DFT results

Formula; Space group; Case; Functional; V/N [A^3/atom]
Nb-W-Mo compound NbW2Mo3; Cmm2, No. 35; -; r²SCAN; 16.1
indium gallium sulfide (In3GaS4); I422, No. 97; at 0.5 GPa; PET-MAD-S 1.6 (machine-learned potential); 24.0
BiMn2SbO6; R3, No. 146; -; PET-OMat-S (machine-learned potential); 13.1
Li3Al2Bi2; C2/m; -0.8% biaxial strain in the (100) plane; PBEsol; 22.7